DFT results

compound & symmetry & system & method & remark & phonon thermal conductivity degradation (T = 300 K) [%] & added lattice thermal resistivity Δ(1/κL) at 300 K [m K/kW] \\
\hline
4H-SiC & P63mc & Ru_Si, polytype 4H, site Si_h, q = +1, unpaired electrons: 1, N_def = 1E20 cm^-3, carrier scattering excluded, direction-averaged & HSE06 (partly with r²SCAN force constants) + T-matrix and Boltzmann transport & the same calculation in r2SCAN missed its lab check on dopants that give free carriers; the defect's scattering is probably a little low; leaves out scattering by the defect's spin or reorientation; rough, as its electronic state depends on the k-points; the force constants are rough & 63 & 3.6 \\
w-AlN & - & Si_N, charge state +1, 2 unpaired electrons, free-carrier scattering neglected, defect concentration 1 × 10²⁰ cm⁻³, directionally averaged & PBEsol (partly with r²SCAN force constants) + T-matrix and Boltzmann transport & the same calculation in r2SCAN missed its lab check on dopants that give free carriers; the defect's scattering is probably a little low; leaves out scattering by the defect's spin or reorientation; from a small supercell, whose images affect the defect strongly; sensitive to a small gap between the defect's levels & 78 & 11 \\
ZnInGaO4 & R3m & Ir on In's site, ordered model, neutral, 1e20 defects/cm³, averaged over directions & HSE06 (partly with r²SCAN force constants) + T-matrix and Boltzmann transport & the same calculation in r2SCAN missed its lab check; the real, disordered material conducts heat much less well; probably a little high, from the phonon mesh & 4.9 & 2.1 \\